| crystal | system | method | remark | unit-cell length along the armchair direction [Å] | length of the zigzag lattice vector [Å] | vertical distance between the topmost and bottommost atoms [Å] | metal off-centring along the armchair axis [Å] | in-plane 2D polarization [pC/m] | effective charge per metal atom averaged over the polar displacement [e] |
|---|---|---|---|---|---|---|---|---|---|
| an SnS-type monolayer of GeSe | at +4% strain along the armchair axis with the other axis held, relaxed from a polar start | DFT-r2SCAN | not checked against measurements | 4.943 | 3.753 | 2.62 | 0.746 | 525 | 4.1 |